Task: estimate the r²SCAN + T-matrix and Boltzmann transport result for a substitutional F impurity (FC) in C (Fd-3m) (charge +1, no free-carrier scattering, 1e20 defects/cm³) (remark: this method missed its lab check on dopants that give free carriers).
Answer: mean phonon-defect scattering rate (4 THz) 0.69 ns⁻¹, mean phonon-defect scattering rate (6 THz) 6.2 ns⁻¹, mean phonon-defect scattering rate (8 THz) 120 ns⁻¹, mean phonon-defect scattering rate (12 THz) 71 ns⁻¹, mean phonon-defect scattering rate (16 THz) 100 ns⁻¹ and mean phonon-defect scattering rate (24 THz) 100 ns⁻¹

Task: estimate the GGA-PBEsol result for zinc blende ZnO with uncompensated vacancies on 4.17% of the O sites (stress-free, Zn48O46 cell) (remark: the same calculation in HSE06 missed its lab check).
Answer: computed band gap (counting any defect levels) 1.13 eV

Q: What does HSE06 (relaxed in HSE06) give for interstitial H in amorphous Ga-Zn-O with an Ga/Zn atomic ratio of 2/1 (168-atom sample no. 4, Fermi level at the conduction band minimum, against ½H2) (remark: a learned potential made the glass; not checked against measurements)?
A: The formation energy at the most stable site (charge +1) is -0.48 eV and the formation energy at the most stable site (charge -1, counting only the hydride at -1) is 0.03 eV.

Q: What does HSE06-D3(BJ)//r²SCAN+rVV10 give for RuO4 adsorbed on OH-functionalized 4H-SiC(0001) with one group on each top-layer Si atom (0.98 nm² cell) (remark: not checked against measurements; an electron probably moves on adsorption; on the hexagonally stacked one of this polytype's two terraces)?
A: The molecular adsorption energy (negative if bound) is -0.40 eV.

Task: estimate the ωB97M-V//PBE0-D3(BJ) result for the gas-phase reaction CH3I → CH2I + H.
Answer: bond dissociation enthalpy at 298 K 422.6 kJ/mol, Gibbs energy of reaction at 298 K and 1 bar 385 kJ/mol, Gibbs energy of reaction at 500 K and 1 bar 358 kJ/mol and Gibbs energy of reaction at 700 K and 1 bar 330 kJ/mol

Task: estimate the ωB97X-D3(BJ) result for gaseous GeMe(OMe)⁻ (doublet, anion of: methoxo(methyl)germanium).
Answer: Ge-C distance (center to ligand) 2.033 Å, Ge-O distance 1.896 Å and C-Ge-O angle 92 degrees

Q: What does TASK on r²SCAN+rVV10 geometries give for 2H-MoSe2 (P63/mmc) substitutionally doped with nitrogen to 6.7×10²⁰ cm⁻³ (2.08% of the selenium sites) (bulk layered crystal, periodic array of neutral dopants, at the undoped r2SCAN+rVV10 lattice, no spin-orbit coupling) (remark: not checked against measurements; its carriers are neither clearly free nor bound)?
A: The magnetic moment per dopant is 0.60 μB, the magnetic moment on N is 0.11 μB and the magnetic moment on N's neighbors is 0.03 μB.

Task: estimate the HSE06 on r²SCAN+rVV10 geometries result for Lu-substituted polar orthorhombic ZrO2 with Lu on 6.25% of cation sites and 1.56% of the O sites vacant to compensate it (stress-free, one quasi-random Zr30Lu2O63 cell, uniform polarization reversal with oxygen crossing the cation planes, through Pbcm) (remark: not checked against measurements).
Answer: switching barrier 168.3 meV per formula unit

Task: estimate the r²SCAN+rVV10 result for wurtzite GaN co-doped with Zn (6.25% of cation sites) and W (2.08% of cation sites) (stress-free, one quasi-random Ga44Zn3WN48 cell) (remark: not checked against measurements).
Answer: longitudinal sound speed along c at open circuit 7.80 km/s

Q: What does rev-vdW-DF2 give for the (Cp)* → CHCHCHCHCH* step on the Ru(10-11) surface (remark: not checked against measurements)?
A: The reaction energy (each species adsorbed separately) is -0.06 eV.

Q: What does ωB97M(2)//PBE0-D3(BJ) give for the gas-phase reaction Al(C2H5)Cl2 → AlHCl2 + C2H4 (remark: the same calculation in ωB97M-V missed its lab check)?
A: The reaction enthalpy at 298 K is 130.0 kJ/mol.

Q: What does PBE0-D3(BJ) give for the gas-phase reaction SeH2 + NH3 → SeH(NH2) + H2 (remark: not checked against measurements)?
A: The reaction enthalpy at 298 K is 106.4 kJ/mol and the reaction entropy at 298 K and 1 bar is -21 J/(mol K).

Q: What does transition-state theory on ωB97M-V//r²SCAN+rVV10 give for the reaction hexyne → C6H10(HO)* (in which the surface's Si-O bond parts, with what it took from the surface in brackets; hexyne = 3-hexyne) on amorphous SiO2 with 4.1 OH per nm² (1.45 nm² cell, gas at 10 Pa) (remark: r2SCAN+rVV10 missed its lab check on sticking probabilities; one patch of a glass that a learned potential made; the slab has a lower form; with estimated vibrations)?
A: The log10 of the net rate per site in s⁻¹, ignoring competing reactions (150 °C) is -16.3, the log10 of the net rate per site in s⁻¹, ignoring competing reactions (250 °C) is -13.4, the log10 of the net rate per site in s⁻¹, ignoring competing reactions (350 °C) is -11.5 and the log10 of the net rate per site in s⁻¹, ignoring competing reactions (450 °C) is -10.1.

Q: What does GGA-PBEsol give for a single Ir adatom on W(110) with both in-plane lattice constants reduced by 1.5% (remark: the same calculation in r2SCAN+rVV10 missed its lab check on metal adatoms)?
A: The adsorption energy from the free atom (negative if bound) is -8.465 eV.

Task: estimate the HSE result for Si-site Cd (CdSi) in beta-Si3N4 (net spin 2 μB at charge 0 and 1 μB at charge -1) (remark: the spin is unsure).
Answer: mass-weighted displacement ΔQ between the charge states (0/-1) 1.38 amu^½ Å and largest displacement of an atom between the charge states (0/-1) 0.11 Å

Task: estimate the r²SCAN-D4/SMD//B3LYP-D4 with no outer waters result for the aqueous conversion of [Sb(C5H7O2)(OH)2] (seesaw, singlet, ligand bound by 2 carbonyl O) to [Sb(C5H7O2)(OH)2(H2O)] (square pyramidal, singlet, ligand bound by 2 carbonyl O) (balanced by liquid water; ligand, in any protonation state: acetylacetonate) (remark: not checked against measurements).
Answer: standard Gibbs energy change at 25 °C 13.2 kJ/mol